Calculations on the V_Ta–Ar complex in tantalum monocarbide (No. 225) (Ar coordinated by 6 C and 12 Ta, vacancy formation energy included, Ar referenced to Ar gas and removed Ta to elemental Ta) with r2SCAN+rVV10 on rescaled r2SCAN geometries (remark: not checked against measurements) yield an E_sol (no ZPE) of 11.45 eV and an energy of dissolution (r2SCAN ZPVE included) of 11.51 eV. Calculations on a Ta atom (in F4Ta; bonded to 4 F, and to 3 O of the surface) of reacted TaF5 (split into F4Ta (on Hf and O) and F (on Hf)) on pristine (1̄11) facet of m-HfO₂ (θ = 0.76 nm⁻²) with PBEsol ΔSCF on r2SCAN+rVV10 geometries (remark: its lab check passed, but had no case like this; its calibration, in a metal, may not carry over; other products may be lower; less sure for a transition metal in a compound) yield a Ta 4f7/2 core ionization energy (relative to the vacuum level of the surface with no adsorbate, calibrated using one experimental peak) of 31.93 eV. With hybrid DFT (HSE06), we obtain for Ga_As defect close to the pseudomorphic In₀.₅Ga₀.₅As-on-InP(001) interface (6.7 Å into In₀.₅Ga₀.₅As from interface no. 1, site having 2 Ga and 2 In atoms as bonding partners) (remark: one site in one model; one charge is only metastable; this method missed its lab check) an ε(-1/-2) − E_VBM, In₀.₅Ga₀.₅As of 0.76 eV, an EC − Et (-1/-2, In₀.₅Ga₀.₅As) of -0.24 eV, an ε(-1/-2) − E_VBM, InP of 1.22 eV and an EC − Et (-1/-2, InP) of 0.10 eV. Calculations on a Zn atom (bonded to 4 O; 2.44 Å from the defect) at interstitial H (charge +1; as a hydroxyl; nearest metals Ga at 2.4 Å, Ga at 2.4 Å, Zn at 2.4 Å, Ga at 2.8 Å and Zn at 3.1 Å) in amorphous oxide with a metal composition of In:Ga:Zn = 1:4:1 with DFT (r2SCAN) (remark: such values missed their lab check; a learned potential made the glass) yield a ⁶⁷Zn quadrupolar coupling constant C_Q of -34.6 MHz and an asymmetry parameter of the nuclear quadrupole interaction of 0.66.